First-principles data

A Ga atom (neighbours O at 1.83, 1.86, 1.86 and 1.87 Å; nearest metal Zn at 2.81 Å; 2.53 Å from the defect) at interstitial H (charge 0; as H on metal; nearest metals Zn at 2.0 Å, Ga at 2.3 Å, Ga at 2.5 Å, Zn at 2.6 Å and Zn at 2.7 Å) in amorphous InGaZnO4 was studied in LAK on r²SCAN geometries (remark: a learned potential made the glass; the structure isn't a minimum in HSE06; this form is never the stable one in HSE06), where its s-channel spin population in the atom's projector augmented-wave sphere equals -0.002 electrons, its atomic p spin population (PAW sphere) equals -0.003 electrons and its n_d↑ − n_d↓ in the atom's PAW sphere equals 0.001 electrons.